First-principles data

hexagonal Ag2UF6 [P-62m, #189] by PBEsol+U => G_Hill 10.85 GPa, Young's modulus E in the Hill approximation 31.06 GPa, largest local magnetic moment (spin contribution) 1.681 μB, Poisson's ratio from the Hill-averaged bulk and shear moduli 0.431, polycrystalline P-wave velocity 3.428 km/s, transverse acoustic velocity vT in polycrystalline form 1.194 km/s
rhombohedral RbReF6 [R-3m, #166] by SevenNet-l3i5 (machine-learned potential) => G_Hill 4.71 GPa, Young's modulus E in the Hill approximation 12.93 GPa, Poisson's ratio from the Hill-averaged bulk and shear moduli 0.373, polycrystalline P-wave velocity 2.289 km/s, transverse acoustic velocity vT in polycrystalline form 1.028 km/s, Debye temperature from elastic constants 131.8 K
cubic MgZrPdAg [F-43m, #216], keeping the MgZrPdZn lattice by PET-OMat-S (machine-learned potential) => G_Hill 28.90 GPa, Young's modulus E in the Hill approximation 80.53 GPa, single-crystal elastic constant C11 148.0 GPa, single-crystal elastic constant C12 114.4 GPa, single-crystal elastic constant C44 41.55 GPa, Poisson's ratio from the Hill-averaged bulk and shear moduli 0.393
orthorhombic Pt2Ni3CuAl6 [Amm2, #38] by PET-OMat-S (machine-learned potential) => G_Hill 44.46 GPa, Young's modulus E in the Hill approximation 121.8 GPa, Poisson's ratio from the Hill-averaged bulk and shear moduli 0.370, polycrystalline P-wave velocity 5.078 km/s, transverse acoustic velocity vT in polycrystalline form 2.309 km/s, Debye temperature from elastic constants 328.4 K